DFT results

| formula | space group | system | functional | remark | result |
|---|---|---|---|---|---|
| MgZn3O4 | Cc | -3% biaxial strain in the (001) plane | LDA | - | volume 11.1 Å³/atom |
| CaSO$_4$ | F$\bar{4}$3m | +2% uniaxial deformation along [111] | PBE | doubtful | hole mass (harmonic mean over directions) 3.982 m_e |
| V$_2$Co$_3$Cu$_3$ | C2/m | -3% uniaxial deformation along [001] | PBE | - | volume 11.5 Å³/atom |
| MoS$_2$ | - | 2D sheet | LDA | - | electron affinity 4.32 eV |
| HfSi2 | Fddd | - | PBE | without LO-TO splitting | highest zone-center phonon frequency 369 cm-1 |
| MnTe | P63/mmc | +3.6% biaxial strain in the (0001) plane | PBE | - | net magnetic moment 0.00 μB/atom |
| ScInN$_2$ | Pm | - | PET-OMat-S (machine-learned potential) | - | lowest optical phonon at the zone centre (negative if imaginary) 102.9 cm⁻¹ |
| LuNbO$_4$ | P$\bar{4}$m2 | - | HSE06 | - | theoretical band gap 3.03 eV |